Computed values

formula, symmetry, theory, calculated band gap with spin-orbit coupling [eV]
Ta3W2Mo, "P4/mmm, tetragonal", r²SCAN, 0.00